Formula & Symmetry & Case & Theory & Result \\
\hline
trigonal Hf3Zr6Ti3Fe2Se4 & P31m & at 6 GPa & r2SCAN meta-GGA & volume 17.6 Å³ per atom \\
orthorhombic intermetallic Ta4IrCu3 & Pmmm & +1.5% uniaxial strain along [010] & r2SCAN meta-GGA & lattice constant a 3.831 Å; lattice constant b 4.025 Å; lattice constant c 7.820 Å; density 15.24 g/cm³; mean distance to the nearest neighbour 2.733 Å; shortest distance from Ir to its first shell of neighbours 2.752 Å \\